Relaxed structures from a DFT study of Na on Cd's site at the Te core of the Frank partial of interstitial type in CdTe (F-43m)

They can include metastable forms and reference structures, such as a clean host or a free molecule. Learned potentials proposed many of the starting structures, and made any amorphous part.

The defect in the dipole's cell (Cd311NaTe312, charge -1), relaxed in r2SCAN:
624
Lattice="24.1519 -24.6526 0.0031 23.9229 24.6526 -0.1369 0 0 18.5481" pbc="T T T"
Cd 41.633 2.276 -0.107
Te 33.535 3.316 -0.066
Cd 35.844 5.053 -0.063
Te 19.862 7.133 -0.054
Te 28.039 7.086 -0.082
Cd 22.584 8.006 -0.069
Cd 30.714 8.109 -0.108
Te 22.669 10.86 -0.09
Cd 25.363 11.789 -0.105
Cd 17.399 12.175 -0.07
Te 27.914 -15.621 -0.033
Cd 30.606 -14.772 -0.029
Te 14.672 -12.525 0.002
Te 30.62 -11.955 -0.028
Te 22.623 -11.831 -0.03
Cd 33.391 -11.362 -0.023
Cd 17.237 -11.25 -0.016
Cd 25.291 -10.855 -0.033
Te 33.348 -8.507 -0.025
Te 17.345 -8.41 -0.012
Cd 12.047 -8.129 0.016
Te 25.328 -8.016 -0.03
Cd 36.125 -7.957 -0.014
Cd 19.917 -7.16 -0.019
Cd 28.03 -7.116 -0.029
Cd 6.759 -5.093 0.01
Te 36.073 -5.078 0.025
Te 19.954 -4.306 -0.018
Te 28.094 -4.266 -0.024
Cd 14.618 -3.537 0
Cd 30.833 -3.434 -0.017
Cd 22.621 -3.313 -0.024
Te 6.7 -2.279 0.02
Te 22.62 -0.456 -0.025
Te 30.853 -0.547 0.01
Cd 16.984 0.209 -0.019
Cd 33.577 0.351 -0.016
Cd 25.332 0.453 -0.018
Te 17.026 3.311 0.023
Te 25.305 3.308 -0.044
Cd 19.736 4.244 -0.026
Cd 28.025 4.228 -0.05
Te 11.847 8.52 0.028
Cd 14.685 8.757 -0.024
Te 14.62 11.63 -0.036
Te 12.246 -5.317 0.052
Cd 11.817 5.752 0.264
Cd 37.721 1.984 1.076
Cd 40.483 -1.378 2.008
Te 8.013 1.505 1.988
Te 43.102 -2.351 2.107
Na 13.411 0.222 2.139
Cd 45.475 2.389 2.125
Cd 39.945 5.768 2.148
Cd 24.1 23.218 2.136
Te 40.226 -5.818 2.185
Cd 42.979 -5.158 2.166
Te 16.002 -4.671 2.236
Te 40.329 1.405 2.204
Cd 5.339 2.383 2.159
Te 12.894 4.077 2.209
Cd 32.127 4.28 2.248
Te 37.386 4.516 2.235
Te 32.097 7.183 2.21
Cd 26.66 8.013 2.236
Cd 34.551 8.691 2.157
Te 26.723 10.863 2.213
Te 34.681 11.534 2.179
Cd 21.363 11.857 2.23
Cd 29.39 11.893 2.196
Te 21.399 14.694 2.202
Te 29.453 14.745 2.182
Cd 24.091 15.595 2.191
Cd 16.072 16.017 2.22
Cd 32.039 15.974 2.18
Te 24.092 18.428 2.165
Cd 26.748 19.408 2.169
Te 24.181 -23.263 2.263
Te 29.181 -19.453 2.262
Te 21.37 -19.447 2.288
Cd 23.995 -18.427 2.281
Te 15.997 -16.069 2.307
Te 31.913 -15.759 2.277
Te 23.948 -15.601 2.286
Cd 18.594 -14.902 2.293
Cd 26.606 -14.639 2.28
Te 34.676 -12.379 2.318
Te 18.641 -12.071 2.299
Te 26.621 -11.81 2.289
Cd 13.28 -11.737 2.325
Cd 21.252 -10.928 2.29
Cd 29.323 -10.942 2.29
Te 37.414 -9.062 2.298
Te 13.421 -8.906 2.349
Te 21.3 -8.085 2.294
Te 29.353 -8.106 2.292
Cd 15.933 -7.511 2.273
Cd 32.104 -7.373 2.289
Cd 23.966 -7.085 2.292
Te 8.222 -5.855 2.299
Cd 10.793 -4.537 2.337
Te 32.132 -4.504 2.301
Te 24.018 -4.237 2.29
Cd 18.542 -3.385 2.303
Cd 26.721 -3.323 2.296
Te 2.811 -2.409 2.3
Te 10.871 -1.724 2.314
Cd 8.122 -1.322 2.276
Te 34.881 -0.889 2.347
Te 18.503 -0.508 2.313
Te 26.747 -0.468 2.297
Cd 29.469 0.431 2.325
Cd 21.187 0.454 2.286
Te 21.165 3.324 2.289
Te 29.431 3.296 2.271
Cd 23.894 4.217 2.278
Cd 15.695 4.584 2.257
Cd 7.677 6.085 2.259
Te 23.956 7.073 2.251
Te 15.832 7.504 2.286
Cd 18.588 8.207 2.266
Te 18.633 11.068 2.25
Cd 13.329 12.724 2.285
Cd 34.913 -3.828 2.361
Cd 10.534 9.443 2.381
Cd 37.055 0.02 4.001
Te 39.035 -2.054 4.334
Cd 44.371 -1.423 4.437
Cd 11.766 5.374 4.449
Cd 25.482 -22.245 4.536
Cd 38.902 -4.841 4.502
Te 3.974 1.441 4.47
Te 44.266 1.386 4.453
Cd 8.849 2.344 4.516
Te 41.371 5.074 4.477
Te 35.952 7.914 4.474
Cd 30.715 8.111 4.528
Cd 38.48 9.279 4.49
Te 22.672 10.856 4.547
Te 30.76 10.984 4.515
Cd 25.366 11.791 4.531
Cd 33.292 12.34 4.499
Te 25.418 14.634 4.507
Te 17.355 14.98 4.54
Cd 28.083 15.633 4.499
Cd 20.101 15.69 4.52
Te 20.113 18.511 4.486
Te 28.094 18.471 4.477
Cd 22.797 19.404 4.485
Te 22.844 22.234 4.458
Te 25.282 -19.419 4.592
Cd 20.059 -18.524 4.613
Cd 27.921 -18.45 4.583
Te 19.991 -15.712 4.615
Te 27.909 -15.628 4.593
Cd 30.598 -14.779 4.58
Cd 22.621 -14.658 4.608
Te 14.686 -12.535 4.63
Te 30.618 -11.958 4.605
Te 22.62 -11.827 4.613
Cd 33.381 -11.327 4.631
Cd 17.236 -11.227 4.607
Cd 25.289 -10.854 4.609
Te 9.508 -9.475 4.637
Te 33.346 -8.483 4.616
Te 17.326 -8.386 4.593
Te 25.33 -8.015 4.612
Cd 36.128 -7.954 4.622
Cd 19.914 -7.175 4.61
Cd 28.032 -7.115 4.613
Cd 6.789 -5.082 4.594
Te 19.963 -4.32 4.604
Te 28.093 -4.265 4.617
Cd 14.707 -3.793 4.589
Cd 30.833 -3.437 4.619
Cd 22.628 -3.314 4.607
Te 6.766 -2.258 4.572
Cd 4.099 -1.379 4.597
Te 22.629 -0.457 4.597
Cd 33.572 0.352 4.625
Cd 25.339 0.453 4.611
Cd 41.615 2.275 4.556
Te 16.974 3.347 4.587
Te 25.311 3.308 4.597
Te 33.535 3.317 4.571
Cd 19.718 4.235 4.596
Cd 28.029 4.229 4.589
Cd 35.841 5.06 4.573
Te 8.947 5.152 4.583
Te 19.858 7.126 4.586
Te 28.041 7.087 4.554
Cd 22.582 8.001 4.571
Te 11.826 8.248 4.621
Cd 14.625 8.714 4.593
Te 14.58 11.584 4.604
Cd 17.361 12.144 4.565
Cd 12.026 -8.069 4.657
Te 12.158 -5.245 4.711
Te 36.076 -5.074 4.663
Te 14.571 -1.015 4.697
Te 30.849 -0.549 4.651
Cd 17.043 0.343 4.654
Cd 11.624 -1.162 4.934
Te 11.592 1.756 4.907
Cd 37.702 1.991 5.672
Cd 40.471 -1.38 6.654
Te 40.219 -5.82 6.821
Cd 42.971 -5.159 6.806
Te 43.089 -2.352 6.754
Te 7.623 1.378 6.81
Cd 45.541 2.38 6.751
Cd 39.935 5.775 6.789
Te 32.095 7.181 6.847
Cd 34.551 8.685 6.796
Te 26.723 10.863 6.85
Te 34.68 11.528 6.815
Cd 29.389 11.891 6.833
Te 21.4 14.688 6.836
Te 29.447 14.743 6.82
Cd 24.093 15.592 6.824
Cd 32.028 15.977 6.811
Te 24.108 18.426 6.797
Cd 26.767 19.41 6.792
Cd 24.127 23.234 6.761
Te 24.259 -23.245 6.88
Te 21.38 -19.457 6.925
Te 29.189 -19.406 6.914
Cd 23.999 -18.432 6.91
Te 15.991 -16.062 6.949
Te 31.899 -15.723 6.911
Te 23.956 -15.606 6.922
Cd 18.585 -14.887 6.929
Cd 26.618 -14.649 6.919
Te 34.681 -12.42 6.924
Te 18.628 -12.055 6.933
Cd 13.282 -11.755 6.943
Te 26.623 -11.818 6.925
Cd 21.245 -10.926 6.932
Cd 29.324 -10.95 6.925
Te 37.409 -9.065 6.935
Te 21.291 -8.081 6.933
Te 29.357 -8.111 6.93
Cd 15.959 -7.577 6.937
Cd 32.105 -7.364 6.937
Cd 23.96 -7.083 6.929
Te 8.168 -5.849 6.941
Te 16.062 -4.74 6.907
Te 32.137 -4.496 6.94
Te 24.01 -4.235 6.932
Cd 18.579 -3.394 6.924
Cd 26.715 -3.322 6.935
Te 2.84 -2.403 6.907
Cd 8.077 -1.437 6.916
Te 18.568 -0.517 6.93
Te 26.736 -0.467 6.939
Cd 21.239 0.463 6.921
Te 40.291 1.401 6.851
Cd 5.028 2.436 6.877
Te 21.156 3.33 6.918
Te 29.431 3.294 6.91
Cd 23.888 4.22 6.91
Cd 32.127 4.279 6.885
Te 37.381 4.51 6.869
Cd 7.703 6.135 6.899
Te 23.959 7.074 6.888
Te 15.803 7.476 6.923
Cd 26.663 8.013 6.872
Cd 18.574 8.197 6.901
Cd 10.538 9.383 6.899
Te 18.623 11.058 6.883
Cd 21.357 11.849 6.862
Cd 13.325 12.723 6.926
Cd 16.067 16.016 6.856
Te 13.426 -8.924 6.954
Cd 10.71 -4.514 7.038
Cd 34.919 -3.818 6.998
Te 34.899 -0.877 6.981
Cd 29.46 0.428 6.964
Cd 15.911 4.517 6.968
Te 12.973 4.663 7.094
Te 10.766 -1.729 7.48
Te 11.988 2.067 7.603
Cd 37.056 0.032 8.665
Te 14.515 -0.907 8.818
Cd 9.209 2.491 8.789
Te 39.025 -2.059 8.979
Cd 38.899 -4.846 9.143
Cd 14.658 -3.749 9.146
Cd 44.388 -1.423 9.069
Te 44.283 1.386 9.065
Te 41.376 5.075 9.108
Te 35.953 7.912 9.113
Cd 38.474 9.293 9.132
Cd 33.288 12.333 9.133
Te 25.412 14.63 9.145
Cd 28.076 15.627 9.137
Te 20.127 18.523 9.119
Te 28.073 18.463 9.122
Cd 22.812 19.412 9.113
Te 22.866 22.241 9.08
Cd 25.425 -22.237 9.243
Te 25.274 -19.412 9.234
Cd 20.063 -18.519 9.243
Cd 27.912 -18.442 9.235
Te 19.989 -15.707 9.246
Te 27.916 -15.622 9.242
Cd 30.609 -14.775 9.246
Cd 22.622 -14.663 9.24
Te 30.62 -11.956 9.246
Te 22.622 -11.831 9.246
Cd 33.392 -11.363 9.244
Cd 25.29 -10.856 9.243
Te 33.348 -8.508 9.246
Te 25.328 -8.017 9.245
Cd 28.031 -7.117 9.246
Cd 4.062 -1.407 9.245
Cd 17.047 0.272 9.236
Te 3.901 1.414 9.228
Cd 41.632 2.277 9.169
Te 25.303 3.306 9.232
Te 33.535 3.316 9.208
Cd 19.735 4.237 9.246
Cd 28.023 4.227 9.225
Cd 35.843 5.055 9.211
Te 9.048 5.236 9.203
Te 19.857 7.126 9.22
Te 28.038 7.085 9.192
Cd 22.58 8.002 9.204
Cd 30.712 8.107 9.166
Te 22.667 10.856 9.183
Te 30.757 10.98 9.152
Te 14.622 11.63 9.238
Cd 25.362 11.787 9.167
Cd 17.401 12.175 9.205
Te 17.374 15.006 9.175
Cd 20.121 15.704 9.154
Te 14.669 -12.52 9.274
Cd 17.234 -11.246 9.261
Te 9.5 -9.483 9.265
Te 17.337 -8.403 9.264
Cd 12.046 -8.147 9.282
Cd 36.124 -7.957 9.26
Cd 19.917 -7.168 9.255
Te 12.206 -5.325 9.303
Cd 6.767 -5.106 9.272
Te 36.072 -5.079 9.299
Te 19.951 -4.311 9.261
Te 28.094 -4.267 9.251
Cd 30.833 -3.435 9.257
Cd 22.622 -3.317 9.254
Te 6.723 -2.287 9.259
Te 22.618 -0.459 9.256
Te 30.853 -0.548 9.284
Cd 33.577 0.351 9.258
Cd 25.332 0.452 9.259
Te 17.013 3.309 9.298
Te 11.846 8.533 9.29
Cd 14.685 8.755 9.253
Cd 11.82 5.77 9.545
Cd 37.719 1.986 10.349
Cd 40.48 -1.378 11.283
Te 8.055 1.537 11.267
Cd 42.979 -5.158 11.441
Te 43.098 -2.351 11.383
Cd 13.772 -1.031 11.397
Cd 5.359 2.378 11.439
Cd 45.476 2.388 11.401
Cd 39.943 5.772 11.422
Cd 34.551 8.691 11.432
Te 24.098 18.428 11.438
Cd 26.755 19.407 11.442
Cd 24.117 23.216 11.411
Te 24.183 -23.266 11.541
Te 40.227 -5.817 11.458
Te 15.978 -4.666 11.527
Cd 8.078 -1.269 11.499
Te 40.326 1.406 11.478
Te 29.431 3.295 11.545
Te 12.861 4.106 11.502
Cd 32.127 4.28 11.522
Te 37.385 4.517 11.508
Cd 15.654 4.569 11.545
Te 5.039 5.195 11.532
Cd 7.69 6.077 11.534
Te 23.952 7.07 11.525
Te 32.097 7.182 11.484
Cd 26.657 8.011 11.51
Cd 18.584 8.206 11.54
Te 26.721 10.862 11.486
Te 18.634 11.067 11.524
Te 34.679 11.536 11.454
Cd 21.364 11.856 11.504
Cd 29.389 11.891 11.471
Te 21.402 14.694 11.476
Te 29.451 14.744 11.456
Cd 24.095 15.595 11.464
Cd 16.074 16.019 11.494
Cd 32.04 15.963 11.454
Te 21.374 -19.448 11.562
Cd 24 -18.43 11.557
Te 15.996 -16.065 11.58
Te 31.915 -15.765 11.551
Te 23.95 -15.604 11.561
Cd 18.591 -14.895 11.57
Cd 26.608 -14.642 11.556
Te 34.676 -12.369 11.589
Te 18.636 -12.063 11.578
Te 26.623 -11.812 11.563
Cd 13.278 -11.738 11.599
Cd 21.251 -10.931 11.565
Cd 29.325 -10.944 11.564
Te 37.415 -9.059 11.572
Te 13.413 -8.902 11.625
Te 21.298 -8.087 11.569
Te 29.354 -8.108 11.566
Cd 15.93 -7.52 11.556
Cd 32.105 -7.375 11.562
Cd 23.966 -7.088 11.567
Te 8.218 -5.862 11.571
Cd 10.793 -4.582 11.623
Te 32.132 -4.505 11.575
Te 24.016 -4.24 11.568
Cd 34.913 -3.828 11.634
Cd 18.542 -3.404 11.581
Cd 26.72 -3.325 11.571
Te 2.83 -2.41 11.574
Te 10.891 -1.748 11.643
Te 34.881 -0.889 11.62
Te 18.486 -0.518 11.586
Te 26.749 -0.47 11.571
Cd 29.47 0.43 11.599
Cd 21.186 0.456 11.564
Te 21.156 3.322 11.566
Cd 23.891 4.214 11.553
Te 15.832 7.497 11.56
Cd 10.532 9.456 11.643
Cd 13.331 12.727 11.558
Cd 37.055 0.021 13.274
Te 39.032 -2.054 13.609
Cd 44.375 -1.424 13.709
Te 3.988 1.433 13.743
Te 44.264 1.385 13.726
Te 41.371 5.075 13.75
Cd 11.769 5.45 13.713
Te 35.951 7.916 13.749
Te 22.849 22.234 13.727
Cd 25.494 -22.25 13.809
Cd 38.902 -4.841 13.776
Te 6.821 -2.251 13.836
Cd 8.944 2.346 13.797
Cd 41.613 2.275 13.83
Te 33.535 3.317 13.844
Cd 35.841 5.062 13.847
Te 28.039 7.086 13.827
Cd 22.581 8.001 13.846
Cd 30.714 8.109 13.802
Cd 38.479 9.283 13.764
Te 22.673 10.856 13.821
Te 30.757 10.982 13.79
Cd 25.367 11.792 13.806
Cd 17.368 12.151 13.838
Cd 33.289 12.335 13.776
Te 25.421 14.636 13.782
Te 17.36 14.986 13.814
Cd 28.086 15.636 13.775
Cd 20.106 15.693 13.793
Te 20.117 18.513 13.759
Te 28.103 18.476 13.752
Cd 22.801 19.404 13.757
Te 25.291 -19.422 13.865
Cd 20.06 -18.524 13.885
Cd 27.931 -18.453 13.857
Te 19.992 -15.713 13.887
Te 27.914 -15.631 13.867
Cd 30.602 -14.781 13.855
Cd 22.622 -14.658 13.881
Te 14.683 -12.53 13.905
Te 30.619 -11.96 13.879
Te 22.621 -11.828 13.886
Cd 33.381 -11.327 13.906
Cd 17.231 -11.215 13.887
Cd 25.29 -10.855 13.883
Te 9.498 -9.479 13.918
Te 33.347 -8.482 13.89
Te 17.315 -8.37 13.883
Cd 12.023 -8.098 13.949
Te 25.331 -8.016 13.886
Cd 36.128 -7.953 13.896
Cd 19.911 -7.18 13.886
Cd 28.033 -7.116 13.887
Cd 6.798 -5.08 13.874
Te 36.075 -5.074 13.937
Te 19.953 -4.324 13.883
Te 28.094 -4.266 13.891
Cd 14.694 -3.922 13.949
Cd 30.835 -3.439 13.893
Cd 22.621 -3.317 13.882
Cd 4.139 -1.388 13.865
Te 30.851 -0.55 13.925
Te 22.628 -0.461 13.867
Cd 17.089 0.373 13.939
Cd 33.573 0.352 13.899
Cd 25.339 0.451 13.883
Te 16.963 3.349 13.868
Te 25.309 3.306 13.87
Cd 19.714 4.235 13.878
Cd 28.028 4.228 13.862
Te 8.959 5.155 13.863
Te 19.856 7.125 13.861
Te 11.829 8.301 13.9
Cd 14.637 8.725 13.863
Te 14.587 11.595 13.877
Te 12.124 -5.268 14.013
Te 14.559 -1.065 14.006
Te 11.685 1.751 14.174
Cd 11.498 -1.118 14.285
Cd 37.701 1.992 14.944
Cd 40.472 -1.38 15.926
Te 43.09 -2.352 16.024
Cd 45.541 2.379 16.021
Cd 24.139 23.233 16.027
Te 24.26 -23.246 16.148
Te 40.22 -5.818 16.094
Cd 42.972 -5.158 16.079
Te 7.648 1.38 16.059
Te 40.289 1.401 16.125
Cd 5.051 2.432 16.145
Te 37.38 4.51 16.142
Cd 39.935 5.775 16.061
Te 32.096 7.181 16.121
Cd 26.663 8.013 16.146
Cd 34.551 8.685 16.072
Te 26.722 10.863 16.125
Te 34.681 11.528 16.091
Cd 21.359 11.851 16.137
Cd 29.389 11.891 16.109
Te 21.402 14.691 16.11
Te 29.445 14.743 16.097
Cd 24.096 15.594 16.099
Cd 16.069 16.018 16.129
Cd 32.024 15.98 16.097
Te 24.111 18.428 16.071
Cd 26.771 19.412 16.068
Te 21.381 -19.458 16.196
Te 29.194 -19.408 16.19
Cd 24.001 -18.433 16.179
Te 15.991 -16.062 16.222
Te 31.9 -15.725 16.188
Te 23.957 -15.606 16.194
Cd 18.585 -14.888 16.199
Cd 26.619 -14.65 16.19
Te 34.681 -12.412 16.204
Te 18.629 -12.056 16.202
Cd 13.284 -11.753 16.223
Te 26.625 -11.818 16.199
Cd 21.246 -10.925 16.205
Cd 29.325 -10.95 16.198
Te 37.41 -9.062 16.209
Te 13.434 -8.923 16.241
Te 21.292 -8.081 16.207
Te 29.357 -8.111 16.204
Cd 15.955 -7.54 16.232
Cd 32.106 -7.364 16.212
Cd 23.96 -7.083 16.201
Te 8.163 -5.846 16.226
Te 32.138 -4.497 16.215
Te 24.01 -4.235 16.203
Cd 18.555 -3.399 16.199
Cd 26.715 -3.322 16.207
Te 2.854 -2.401 16.168
Cd 8.057 -1.44 16.239
Te 18.566 -0.521 16.21
Te 26.737 -0.467 16.21
Cd 29.461 0.428 16.236
Cd 21.233 0.46 16.188
Te 21.156 3.329 16.193
Te 29.431 3.295 16.183
Cd 23.887 4.219 16.184
Cd 32.127 4.279 16.159
Cd 7.709 6.132 16.178
Te 23.96 7.074 16.163
Te 15.804 7.483 16.194
Cd 18.576 8.201 16.178
Cd 10.536 9.393 16.196
Te 18.626 11.062 16.157
Cd 13.326 12.726 16.199
Te 16.026 -4.706 16.29
Cd 34.919 -3.818 16.272
Te 34.9 -0.877 16.255
Cd 15.909 4.523 16.265
Cd 10.71 -4.527 16.375
Te 12.969 4.688 16.355
Te 10.746 -1.74 16.822
Te 11.991 2.1 16.886
Cd 37.059 0.031 17.939
Te 14.473 -0.81 18.084
Cd 9.186 2.482 18.081
Te 39.028 -2.059 18.253
Cd 44.39 -1.423 18.339
Te 44.284 1.386 18.336
Te 22.868 22.242 18.344
Cd 38.9 -4.847 18.417
Te 41.376 5.074 18.38
Te 35.954 7.91 18.388
Cd 38.475 9.29 18.406
Te 30.759 10.981 18.426
Cd 33.29 12.338 18.409
Te 25.41 14.631 18.421
Te 17.373 15.006 18.449
Cd 28.074 15.628 18.415
Cd 20.12 15.704 18.428
Te 20.126 18.523 18.392
Te 28.069 18.464 18.399
Cd 22.812 19.413 18.385
Cd 25.423 -22.235 18.51
Te 25.27 -19.41 18.507
Cd 20.064 -18.521 18.513
Cd 27.908 -18.441 18.506
Te 19.99 -15.71 18.515
Cd 22.622 -14.663 18.511
Te 9.504 -9.48 18.543
Cd 4.046 -1.403 18.522
Te 3.897 1.417 18.487
Te 9.044 5.231 18.487
